DFT results

crystal & symmetry & system & theory & remark & result \\
\hline
tetragonal Al1 B4 N5 & I-4 & +1.5% axial strain in the [001] direction & PBEsol & - & directional harmonic mean hole mass ⟨1/m$_{h}$*⟩⁻¹ 0.612 m0; E$_{strain}$ 2.355 meV atom⁻¹; stress along the uniaxial loading direction (positive for tension) 7.820 GPa \\
beta-digallium triselenide & - & +2% [001] uniaxial strain, lateral dimensions fixed & PBEsol & - & directional harmonic mean hole mass ⟨1/m$_{h}$*⟩⁻¹ 0.295 m0; E$_{strain}$ 2.167 meV atom⁻¹; stress along the uniaxial loading direction (positive for tension) 1.602 GPa \\
SbInO3 & Pnma & - & PBEsol & - & directional harmonic mean hole mass ⟨1/m$_{h}$*⟩⁻¹ 1.707 m0; G$_{H}$ 55.49 GPa; Young's modulus E in the Hill approximation 145.1 GPa; Poisson's ratio (Hill) 0.307; polycrystalline P-wave velocity 5.296 km/s \\
tetragonal Br2 Ge1 I2 Rb2 & I4/mmm & (001) in-plane biaxial strain of +2% & LAK & - & directional harmonic mean hole mass ⟨1/m$_{h}$*⟩⁻¹ 0.283 m0; E$_{strain}$ 3.830 meV atom⁻¹; average in-plane stress (σ$_{xx}$ + σ$_{yy}$)/2 (tensile > 0) 0.738 GPa \\
triclinic C$_{12}$H$_{10}$P$_{2}$Te$_{2}$ & P1 & - & rVV10 & - & directional harmonic mean hole mass ⟨1/m$_{h}$*⟩⁻¹ 0.968 m0 \\
trigonal magnesium hexafluorostannate & P-31c & - & PBEsol & doubtful & directional harmonic mean hole mass ⟨1/m$_{h}$*⟩⁻¹ 5.529 m0 \\
orthorhombic carbon dioxide & Pbcn & under 1 GPa & r²SCAN+D3(BJ) & doubtful & directional harmonic mean hole mass ⟨1/m$_{h}$*⟩⁻¹ 2.647 m0 \\
TiRuAl2 & F-43m & +0.75% biaxial strain in the (111) plane & LDA & - & directional harmonic mean hole mass ⟨1/m$_{h}$*⟩⁻¹ 0.604 m0 \\